DFT results

RPBE//r²SCAN+rVV10 run on bare Cu(111), reaction Cl* + AlMe2* → AlMe2Cl (ligand's removal by a reducing agent's fragment; following AlMe2Cl → AlMe2* + Cl*; the grafted Al is bonded to three Cu of the surface), 0.88 nm² cell (remark: not checked against measurements) finished: reaction energy (to the separated products) = -0.30 eV, reaction energy (to the adsorbed products, before desorption) = -0.21 eV, desorption energy of the gaseous product = -0.08 eV
r2SCAN run on ordered Hf0.5Zr0.5O2 [Pc], Y_Zr–N_O center, polar o-phase, alternating Hf/Zr (001) layers, q = +3, 3-coordinate O site, defect point group C1 finished: mean distance from N to 2 O neighbours (for the defect's N) = 1.349 Å, net spin moment = 1 μB